Computed values

tantala(010) surface (No. 65), 13.0 Å thick film
functional: PBEsol
average nearest-neighbor distance ⟨d_NN⟩: 1.929 Å
extent of the slab's atomic coordinates along the surface normal: 11.01 Å
minimum distance between any two atoms: 1.880 Å

CuNiTi (No. 107), Pd-for-Ni substitution, on 1 of 9 sublattice sites
functional: PBE
remark: doubtful: it includes the strain energy of another functional's geometry
energy of substitution: -0.2 eV